rhombohedral O3SnZr in R-3, two-dimensional crystal, 2 layers
functional: HSE06
electron affinity (EA): 2.24 eV

IrAsTe in P21/c, (001) surface, 9.3 Å film
functional: GGA-PBEsol
electron affinity (EA): 4.64 eV

BaMg2O3 in Immm, (100) surface, 8.9 Å film
functional: GGA-PBEsol
electron affinity (EA): 1.88 eV

monoclinic GeSSe3Sn in P2_1/m, two-dimensional crystal, 2 layers
functional: LDA
electron affinity (EA): 5.86 eV

monoclinic CdO3SnZn (010) surface in P2_1/m, 4.4 Å film
functional: HSE06
electron affinity (EA): 3.56 eV

orthorhombic AlInS3 in Cmc2_1, two-dimensional crystal, 3 layers
functional: HISS
electron affinity (EA): 4.25 eV

tetragonal Al2As3B (100) surface in I-4m2, 7.5 Å film
functional: GGA-PBEsol
electron affinity (EA): 4.72 eV

monoclinic BiF5Sr (110) surface in C2/c, 8.4 Å film
functional: r²SCAN
electron affinity (EA): 1.64 eV

cristobalite-type germanium(IV) oxide (100) surface in P4_12_12, 7.5 Å film
functional: PBEsol+D3(BJ)
electron affinity (EA): 4.48 eV

hexagonal CoCsF3 (11-20) surface in P6_3/mmc, 12.5 Å film
functional: r2SCAN+rVV10
electron affinity (EA): 3.43 eV

monoclinic Be2HgSe4Zn (010) surface in Cm, 5.8 Å film
functional: HISS+SOC
electron affinity (EA): 3.53 eV

monoclinic Bi4S5Se (010) surface in C2/m, 6.1 Å film
functional: HSE12s
electron affinity (EA): 4.51 eV

PdGeS3 in Cmc21, sheet, 1 layer
functional: LDA
electron affinity (EA): 4.95 eV

monoclinic Ba2CuO8P2 (001) surface in C2/m, 13.2 Å film
functional: GGA-PBEsol
remark: not the ground state
electron affinity (EA): 4.53 eV

cubic potassium astatide (001) surface in Fm-3m, 14.4 Å film
functional: r²SCAN
electron affinity (EA): 1.91 eV

KHgSe, (001) film, about 7 Å thick (on the ordered crystal's own axes), with Rb for the outermost K
functional: HSE06@PBE
electron affinity (EA): 1.65 eV

ZnSe in Pmmn, (100) surface, 4.0 Å film
functional: r²SCAN
electron affinity (EA): 3.34 eV
measured: ZnSe (F-43m): electron affinity 3.9 eV

orthorhombic GaIn2P2Sb (010) surface in Imm2, 12.5 Å film
functional: r²SCAN
electron affinity (EA): 3.72 eV

orthorhombic Ba5SSe4 (100) surface in Immm, 9.2 Å film
functional: HSE06
electron affinity (EA): 1.64 eV

NiAs-type magnesium selenide (10-10) surface, 10.0 Å film
functional: MS2
electron affinity (EA): 3.62 eV

NbMo2Se6, sheet
functional: BEEF-vdW
electron affinity (EA): 5.60 eV

scheelite lutetium vanadate (101) surface, 4.5 Å film
functional: WC
electron affinity (EA): 3.31 eV

tetragonal F4Fr2Mg (100) surface in I4/mmm, 4.2 Å film
functional: GGA-PBEsol
electron affinity (EA): 1.22 eV

rhombohedral BaC2F2O6Pb2 in R-3m, two-dimensional crystal, 1 layer
functional: BEEF-vdW
electron affinity (EA): 1.90 eV